Simulation summary

We ran r²SCAN+rVV10 on a gain peak (mostly the Si-H stretch of SiH3 bonded to Si) in the infrared difference spectrum (after less before, reacting groups only, field normal to the surface, 20 cm-1 line width) of the step Si2H6(g) → Si2H5* + H* (at two bonded surface atoms (bare Si and bare Si)) on Si(110) surface with all other sites capped by H (1.3 nm² per periodic cell) (remark: the product may have lower forms) and found that its vibrational frequency in the harmonic approximation is 2192 cm-1.